Computed values

r2SCAN+U+rVV10 predicts that NH₄CoPO₄·H₂O [Pmn2₁] (remark: elastically unstable) has an elastic constant C44 of 24.4 GPa, an elastic constant C55 of -3.6 GPa and an elastic constant C66 of 15.8 GPa.
r2SCAN meta-GGA gives wurtzite GaAs [P63mc] an elastic constant C11 of 141 GPa, an elastic constant C12 of 45.0 GPa, an elastic constant C13 of 27.9 GPa, an elastic constant C33 of 165 GPa and an elastic constant C44 of 38.5 GPa.